Simulation summary

Task: estimate the r2SCAN+rVV10 result for YScSe3 [R3].
Answer: 298 K rms displacement ⟨u_c²⟩^(1/2) of yttrium atoms 0.107 Å, Y RMS displacement ⊥ c at 298 K 0.089 Å, 298 K rms displacement ⟨u_c²⟩^(1/2) of scandium atoms 0.092 Å, Sc RMS displacement ⊥ c at 298 K 0.097 Å, 298 K rms displacement ⟨u_c²⟩^(1/2) of selenium atoms 0.098 Å and Se RMS displacement ⊥ c at 298 K 0.094 Å

Q: What does DFT (r2SCAN) give for CaCrTeO₆ [P3̄1c]?
A: The 298 K rms displacement ⟨u_c²⟩^(1/2) of oxygen atoms is 0.088 Å and the O RMS displacement ⊥ c at 298 K is 0.082 Å.

Task: estimate the r2SCAN+rVV10 result for Mg2P2Se6 [R-3].
Answer: 298 K rms displacement ⟨u_c²⟩^(1/2) of magnesium atoms 0.162 Å, Mg RMS displacement ⊥ c at 298 K 0.108 Å, 298 K rms displacement ⟨u_c²⟩^(1/2) of phosphorus atoms 0.126 Å, P RMS displacement ⊥ c at 298 K 0.088 Å, 298 K rms displacement ⟨u_c²⟩^(1/2) of selenium atoms 0.136 Å and Se RMS displacement ⊥ c at 298 K 0.104 Å

Q: What does DFT (r2SCAN) give for CaO₂ [Pna2₁]?
A: The rms displacement of Ca along the a axis at 298 K is 0.074 Å, the square root of the b-axis mean-square displacement of Ca at 298 K is 0.076 Å, the 298 K rms displacement ⟨u_c²⟩^(1/2) of calcium atoms is 0.083 Å, the rms displacement of O along the a axis at 298 K is 0.091 Å, the square root of the b-axis mean-square displacement of O at 298 K is 0.089 Å and the 298 K rms displacement ⟨u_c²⟩^(1/2) of oxygen atoms is 0.088 Å.

Q: What does DFT (r2SCAN) give for BaPtH₄ [Immm]?
A: The rms displacement of H along the a axis at 298 K is 0.222 Å, the square root of the b-axis mean-square displacement of H at 298 K is 0.173 Å and the 298 K rms displacement ⟨u_c²⟩^(1/2) of hydrogen atoms is 0.162 Å.

Task: estimate the DFT (r2SCAN) result for MgCdSi2P4 [I-4].
Answer: 298 K rms displacement ⟨u_c²⟩^(1/2) of magnesium atoms 0.116 Å, Mg RMS displacement ⊥ c at 298 K 0.100 Å, 298 K rms displacement ⟨u_c²⟩^(1/2) of cadmium atoms 0.115 Å, Cd RMS displacement ⊥ c at 298 K 0.104 Å, 298 K rms displacement ⟨u_c²⟩^(1/2) of silicon atoms 0.081 Å and Si RMS displacement ⊥ c at 298 K 0.082 Å

Q: What does r2SCAN+rVV10 give for TaCl₄ [C2/m]?
A: The rms displacement of Ta along the a axis at 298 K is 0.125 Å, the square root of the b-axis mean-square displacement of Ta at 298 K is 0.092 Å, the 298 K rms displacement ⟨u_c²⟩^(1/2) of tantalum atoms is 0.144 Å, the rms displacement of Cl along the a axis at 298 K is 0.155 Å, the square root of the b-axis mean-square displacement of Cl at 298 K is 0.121 Å and the 298 K rms displacement ⟨u_c²⟩^(1/2) of chlorine atoms is 0.163 Å.

Q: What does DFT (r2SCAN) give for W₂CoB₂ [Immm]?
A: The rms displacement of W along the a axis at 298 K is 0.044 Å, the square root of the b-axis mean-square displacement of W at 298 K is 0.044 Å, the 298 K rms displacement ⟨u_c²⟩^(1/2) of tungsten atoms is 0.042 Å, the rms displacement of Co along the a axis at 298 K is 0.056 Å, the square root of the b-axis mean-square displacement of Co at 298 K is 0.047 Å and the 298 K rms displacement ⟨u_c²⟩^(1/2) of cobalt atoms is 0.050 Å.

Task: estimate the DFT (r2SCAN) result for Sm₂O₂(CN₂) [P3̄m1].
Answer: 298 K rms displacement ⟨u_c²⟩^(1/2) of nitrogen atoms 0.079 Å and N RMS displacement ⊥ c at 298 K 0.113 Å

Q: What does DFT (r2SCAN) give for SmZnPO [R3̄m]?
A: The 298 K rms displacement ⟨u_c²⟩^(1/2) of samarium atoms is 0.069 Å, the Sm RMS displacement ⊥ c at 298 K is 0.068 Å, the 298 K rms displacement ⟨u_c²⟩^(1/2) of zinc atoms is 0.099 Å, the Zn RMS displacement ⊥ c at 298 K is 0.089 Å, the 298 K rms displacement ⟨u_c²⟩^(1/2) of phosphorus atoms is 0.077 Å and the P RMS displacement ⊥ c at 298 K is 0.076 Å.

Q: What does DFT (r2SCAN) give for YNiGa₄ [Cmcm]?
A: The rms displacement of Ga along the a axis at 298 K is 0.095 Å, the square root of the b-axis mean-square displacement of Ga at 298 K is 0.090 Å and the 298 K rms displacement ⟨u_c²⟩^(1/2) of gallium atoms is 0.099 Å.

Task: estimate the r2SCAN+rVV10 result for CsLa₂CuTeS₃ [Cmcm].
Answer: rms displacement of Cu along the a axis at 298 K 0.206 Å, square root of the b-axis mean-square displacement of Cu at 298 K 0.134 Å, 298 K rms displacement ⟨u_c²⟩^(1/2) of copper atoms 0.103 Å, rms displacement of Te along the a axis at 298 K 0.091 Å, square root of the b-axis mean-square displacement of Te at 298 K 0.099 Å and 298 K rms displacement ⟨u_c²⟩^(1/2) of tellurium atoms 0.138 Å

Q: What does DFT (r2SCAN) give for TbBi₂O₄Cl [P4/mmm]?
A: The 298 K rms displacement ⟨u_c²⟩^(1/2) of chlorine atoms is 0.137 Å and the Cl RMS displacement ⊥ c at 298 K is 0.130 Å.

Task: estimate the DFT (r2SCAN) result for LaCuO₃ [Pbcm].
Answer: rms displacement of O along the a axis at 298 K 0.093 Å, square root of the b-axis mean-square displacement of O at 298 K 0.085 Å and 298 K rms displacement ⟨u_c²⟩^(1/2) of oxygen atoms 0.074 Å

Q: What does DFT (r2SCAN) give for SrPtTeO₆ [P312]?
A: The 298 K rms displacement ⟨u_c²⟩^(1/2) of oxygen atoms is 0.096 Å and the O RMS displacement ⊥ c at 298 K is 0.083 Å.

Q: What does DFT (r2SCAN) give for Li₄Y₃BiSe₈ [R3̄m]?
A: The 298 K rms displacement ⟨u_c²⟩^(1/2) of lithium atoms is 0.191 Å, the Li RMS displacement ⊥ c at 298 K is 0.220 Å, the 298 K rms displacement ⟨u_c²⟩^(1/2) of yttrium atoms is 0.111 Å, the Y RMS displacement ⊥ c at 298 K is 0.091 Å, the 298 K rms displacement ⟨u_c²⟩^(1/2) of bismuth atoms is 0.113 Å and the Bi RMS displacement ⊥ c at 298 K is 0.097 Å.

Task: estimate the r2SCAN+rVV10 result for Cs₂LiInCl₆ [R3̄m].
Answer: 298 K rms displacement ⟨u_c²⟩^(1/2) of chlorine atoms 0.147 Å and Cl RMS displacement ⊥ c at 298 K 0.146 Å

Q: What does DFT (r2SCAN) give for VNiP [Pnma]?
A: The rms displacement of V along the a axis at 298 K is 0.064 Å, the square root of the b-axis mean-square displacement of V at 298 K is 0.068 Å, the 298 K rms displacement ⟨u_c²⟩^(1/2) of vanadium atoms is 0.063 Å, the rms displacement of Ni along the a axis at 298 K is 0.065 Å, the square root of the b-axis mean-square displacement of Ni at 298 K is 0.064 Å and the 298 K rms displacement ⟨u_c²⟩^(1/2) of nickel atoms is 0.065 Å.

Task: estimate the r2SCAN+U result for δ-Mn₂GeO₄.
Answer: rms displacement of Mn along the a axis at 298 K 0.069 Å, square root of the b-axis mean-square displacement of Mn at 298 K 0.081 Å, 298 K rms displacement ⟨u_c²⟩^(1/2) of manganese atoms 0.071 Å, rms displacement of Ge along the a axis at 298 K 0.061 Å, square root of the b-axis mean-square displacement of Ge at 298 K 0.058 Å and 298 K rms displacement ⟨u_c²⟩^(1/2) of germanium atoms 0.056 Å

Q: What does DFT (r2SCAN) give for ZnBeSe₂ [Pna2₁]?
A: The rms displacement of Zn along the a axis at 298 K is 0.102 Å, the square root of the b-axis mean-square displacement of Zn at 298 K is 0.100 Å, the 298 K rms displacement ⟨u_c²⟩^(1/2) of zinc atoms is 0.100 Å, the rms displacement of Be along the a axis at 298 K is 0.098 Å, the square root of the b-axis mean-square displacement of Be at 298 K is 0.098 Å and the 298 K rms displacement ⟨u_c²⟩^(1/2) of beryllium atoms is 0.097 Å.

Task: estimate the r2SCAN+rVV10 result for RbKNa₂S₂ [P4mm].
Answer: 298 K rms displacement ⟨u_c²⟩^(1/2) of rubidium atoms 0.137 Å, Rb RMS displacement ⊥ c at 298 K 0.144 Å, 298 K rms displacement ⟨u_c²⟩^(1/2) of potassium atoms 0.151 Å, K RMS displacement ⊥ c at 298 K 0.170 Å, 298 K rms displacement ⟨u_c²⟩^(1/2) of sodium atoms 0.140 Å and Na RMS displacement ⊥ c at 298 K 0.127 Å

Task: estimate the DFT (r2SCAN) result for Sr₂Ga₂S₅ [Pbca].
Answer: rms displacement of S along the a axis at 298 K 0.100 Å, square root of the b-axis mean-square displacement of S at 298 K 0.104 Å and 298 K rms displacement ⟨u_c²⟩^(1/2) of sulfur atoms 0.104 Å

Task: estimate the DFT (r2SCAN) result for CaAg2ZnF8 [P-1].
Answer: rms displacement of Ag along the a axis at 298 K 0.107 Å, square root of the b-axis mean-square displacement of Ag at 298 K 0.107 Å, 298 K rms displacement ⟨u_c²⟩^(1/2) of silver atoms 0.097 Å, rms displacement of Ca along the a axis at 298 K 0.137 Å, square root of the b-axis mean-square displacement of Ca at 298 K 0.129 Å and 298 K rms displacement ⟨u_c²⟩^(1/2) of calcium atoms 0.096 Å

Q: What does DFT (r2SCAN) give for GeO2 [I-42d]?
A: The 298 K rms displacement ⟨u_c²⟩^(1/2) of germanium atoms is 0.099 Å, the Ge RMS displacement ⊥ c at 298 K is 0.095 Å, the 298 K rms displacement ⟨u_c²⟩^(1/2) of oxygen atoms is 0.136 Å and the O RMS displacement ⊥ c at 298 K is 0.116 Å.

Task: estimate the r2SCAN+rVV10 result for Ba2TeF2 [I4/mmm].
Answer: 298 K rms displacement ⟨u_c²⟩^(1/2) of barium atoms 0.105 Å, Ba RMS displacement ⊥ c at 298 K 0.099 Å, 298 K rms displacement ⟨u_c²⟩^(1/2) of tellurium atoms 0.118 Å, Te RMS displacement ⊥ c at 298 K 0.102 Å, 298 K rms displacement ⟨u_c²⟩^(1/2) of fluorine atoms 0.119 Å and F RMS displacement ⊥ c at 298 K 0.113 Å

Task: estimate the r2SCAN+U result for LTT Nd₂NiO₄.
Answer: 298 K rms displacement ⟨u_c²⟩^(1/2) of neodymium atoms 0.060 Å, Nd RMS displacement ⊥ c at 298 K 0.077 Å, 298 K rms displacement ⟨u_c²⟩^(1/2) of nickel atoms 0.089 Å, Ni RMS displacement ⊥ c at 298 K 0.057 Å, 298 K rms displacement ⟨u_c²⟩^(1/2) of oxygen atoms 0.088 Å and O RMS displacement ⊥ c at 298 K 0.091 Å

Q: What does DFT (r2SCAN) give for Sr3BiRhO6 [R-3c]?
A: The 298 K rms displacement ⟨u_c²⟩^(1/2) of strontium atoms is 0.079 Å, the Sr RMS displacement ⊥ c at 298 K is 0.078 Å, the 298 K rms displacement ⟨u_c²⟩^(1/2) of bismuth atoms is 0.067 Å, the Bi RMS displacement ⊥ c at 298 K is 0.076 Å, the 298 K rms displacement ⟨u_c²⟩^(1/2) of rhodium atoms is 0.055 Å and the Rh RMS displacement ⊥ c at 298 K is 0.059 Å.

Q: What does DFT (r2SCAN) give for Sc₂O₃ [R3̄c]?
A: The 298 K rms displacement ⟨u_c²⟩^(1/2) of scandium atoms is 0.065 Å, the Sc RMS displacement ⊥ c at 298 K is 0.062 Å, the 298 K rms displacement ⟨u_c²⟩^(1/2) of oxygen atoms is 0.075 Å and the O RMS displacement ⊥ c at 298 K is 0.070 Å.

Task: estimate the r2SCAN+U result for Ba2CoB6O12 [R-3].
Answer: 298 K rms displacement ⟨u_c²⟩^(1/2) of barium atoms 0.101 Å, Ba RMS displacement ⊥ c at 298 K 0.087 Å, 298 K rms displacement ⟨u_c²⟩^(1/2) of cobalt atoms 0.093 Å, Co RMS displacement ⊥ c at 298 K 0.079 Å, 298 K rms displacement ⟨u_c²⟩^(1/2) of boron atoms 0.107 Å and B RMS displacement ⊥ c at 298 K 0.079 Å

Task: estimate the r2SCAN+rVV10 result for GeAsTe₃ [P3̄1m].
Answer: 298 K rms displacement ⟨u_c²⟩^(1/2) of germanium atoms 0.148 Å, Ge RMS displacement ⊥ c at 298 K 0.124 Å, 298 K rms displacement ⟨u_c²⟩^(1/2) of arsenic atoms 0.184 Å, As RMS displacement ⊥ c at 298 K 0.153 Å, 298 K rms displacement ⟨u_c²⟩^(1/2) of tellurium atoms 0.146 Å and Te RMS displacement ⊥ c at 298 K 0.134 Å

Task: estimate the DFT (r2SCAN) result for Mn2Au [I4/mmm].
Answer: 298 K rms displacement ⟨u_c²⟩^(1/2) of manganese atoms 0.074 Å, Mn RMS displacement ⊥ c at 298 K 0.086 Å, 298 K rms displacement ⟨u_c²⟩^(1/2) of gold atoms 0.074 Å and Au RMS displacement ⊥ c at 298 K 0.087 Å

Task: estimate the DFT (r2SCAN) result for monoclinic Ca₂Nb₂O₇.
Answer: rms displacement of O along the a axis at 298 K 0.083 Å, square root of the b-axis mean-square displacement of O at 298 K 0.084 Å and 298 K rms displacement ⟨u_c²⟩^(1/2) of oxygen atoms 0.089 Å